We ran LDA on Ta3In2Se6 (R32) and found that its DOS near E_F (about ±0.4 eV) is 0.329 states/eV per atom.
We ran HSEsol on the (110) surface of Ti4CoZn3 (P4/mmm) (8.5 Å film) and found that its magnetic moment is 0.4 μB/atom.
When the neutral Sr self-interstitial in IrMgSrO₆ (P312, no. 149) (cell size N_atoms = 27) is calculated with LAK, the DOS near E_F (about ±0.4 eV) is 0.622 states/eV per atom.
We ran PET-OMAD-S (machine-learned potential) on a Si atom occupying a Ge lattice site in Au₂BaGeTe₄ (I222, no. 23) (1 out of 4) (remark: doubtful: it relaxed to a cell whose proportions differ from the given one's by over 8%) and found that its energy of substitution is 0.0 eV.
We ran rVV10 on a Sc atom occupying a Pb lattice site in α-lead dioxide (Pbcn, no. 60) (1 out of 8) and found that its total spin magnetic moment of the cell is 1.025 Bohr magnetons and its maximum local spin moment is 0.369 Bohr magnetons.
When the (1 1 0) surface of SnMn₂Sr₂O₈ (C2/m, no. 12) (film thickness 10.4 Å) is calculated with r²SCAN, the conduction band minimum below the vacuum level is 3.4 eV.
When a neutral Cu vacancy (next to 2 Al, 4 Cu and 5 Pt) in Pt4Cu3Al3 (P1) (30-atom cell, from the pure elements) is calculated with HSE06 (remark: doubtful: it includes the strain energy of another functional's geometry), the E_form is 1.3 eV.
We ran r²SCAN on Cu₃CsS₂ (P3̄m1, no. 164) and found that its a is 5.311 Å and its c-axis lattice parameter is 6.707 Å.
We ran PBEsol on a neutral C vacancy in TaMo3CN3 (P3m1) (32-atom cell, from the pure elements) and found that its E_form is 2.2 eV.
We ran r²SCAN on a P atom occupying a S lattice site (3-fold site) in a sheet of V₂Pd₃S₈ (x_P = 3.12%) (remark: doubtful) and found that its conduction band minimum below the vacuum level is 5.6 eV.
We ran PET-OMAD-S (machine-learned potential) on Bi₃Hf₄Sc₄As (I4mm, no. 107) and found that its formation energy from the elements is -0.6 eV/atom.
When a neutral Cl-site vacancy in CdCsCl₂Br (P4/mmm, no. 123) (40-atom cell, chemical potentials of the pure elements) is calculated with PBEsol (remark: doubtful), the E_form is 2.3 eV.
We ran r²SCAN on a neutral Pt antisite on the Au site (site 5 of 5) in Au₁₅Pt (P6̄m2, no. 187) (Pt-rich limit, 32-atom supercell) and found that its E_form is 0.1 eV.
We ran r²SCAN on a neutral Rh-site vacancy in CoRhRu (I4mm, no. 107) (cell size N_atoms = 27) (remark: doubtful) and found that its total spin magnetic moment of the cell is 21.24 Bohr magnetons.
We ran HSE06 on BiSc₃N (R3̄m, no. 166) and found that its calculated E_g is 0.0 eV.
When a (112̄0)-oriented film of Cu₄ScP₂ (ca. 8 Å thick, in the ordered crystal's own setting, outermost Cu sites occupied by Co) is calculated with HSE06, the calculated E_g is 0.0 eV.
We ran PBEsol+D3(BJ) on Bi₂S₃O₁₂ (C2/c, no. 15) and found that its calculated widest gap in the density of states around E_F is 4.068 eV and its calculated occupied-unoccupied gap is 4.068 eV.
We ran SevenNet-l3i5 (machine-learned potential) on a F atom occupying an O lattice site (next to 2 Li and 1 Ta) in lithium tantalate (Cmcm, no. 63) (1 out of 18) and found that its energy of substitution is -0.2 eV.
When an atomically thin sheet of B₂S₂O₉ (C2, no. 5) (3-layer) is calculated with r2SCAN+D4, the calculated E_g is 7.9 eV.
When the (112̄0) surface of IrV₂C (R3m, no. 160) (film thickness 4.2 Å) is calculated with PBEsol, the DOS near E_F (about ±0.2 eV) is 1.279 states/eV per atom.
We ran PBEsol on a (101)-oriented film of AuTa (~8 Å slab cut parallel to {221} of the cubic parent structure, with Cu occupying the outermost Au sites) and found that its ⟨d_NN⟩ is 2.692 Å, its thickness d from the bottommost to the topmost atom is 6.665 Å and its substituent–host nearest-neighbor distance in the film is 2.692 Å.
We ran HISS+SOC on the (1 1 0) surface of NiNb (P4/mmm, no. 123) (film thickness 5.7 Å) (remark: doubtful: it includes the strain energy of another functional's geometry) and found that its γ_surf is 2.4 J/m2.
When the (101̄0) surface of InPtCe (P6̄2m, no. 189) (film thickness 6.5 Å) is calculated with MACE-MPA-0 (machine-learned potential), the γ_surf is 1.1 J/m2.
We ran PBEsol on a neutral Cs vacancy in CsKS (P4/nmm) (24-atom cell) (remark: doubtful: the moment doesn't fit the electron count, so bands are partly filled on this k-mesh) and found that its total spin magnetic moment of the cell is 0.795 Bohr magnetons and its maximum local spin moment is 0.109 Bohr magnetons.